Calculated properties

According to r²SCAN ΔSCF on r²SCAN+rVV10 geometries, a surface Rh atom (bonded to 9 Rh, and to O of the adsorbate; 0.1 Å above the adsorbate-free surface's top heavy atom) beside intact adsorbed EtCOOH on clean Rh(111) (surface coverage 1.01 nm⁻²) (remark: its lab check passed, but had no case like this) has a Rh 3d5/2 BE (vs. E_F, one-point calibration to experiment) of 307.11 eV, a Rh 3d5/2 binding energy shift relative to the substrate peak of -0.11 eV, a Rh 3d5/2 XPS shift due to initial-state effects, measured from the substrate's own peak of -0.19 eV and a final-state contribution to the Rh 3d5/2 core-level shift relative to the substrate peak of 0.08 eV.